First-principles data

At the HSE06+D3(BJ) level, elemental nitrogen (N) in C2/c (at 6 GPa) shows a V/N of 13.6 A^3/atom.
At the DFT (r2SCAN) level, V4Mo in R-3m (at 8 GPa) shows a V/N of 13.2 A^3/atom.
At the DFT (LDA) level, stannite CuMn2InSe4 (-2.25% biaxial strain in the (001) plane, other dimensions held) shows a net magnetization of 0.00 μ_B/atom.
At the rev-vdW-DF2 level, In4SbBi3 in P-43m (remark: without LO-TO splitting) shows a highest Γ-point phonon frequency of 152 1/cm.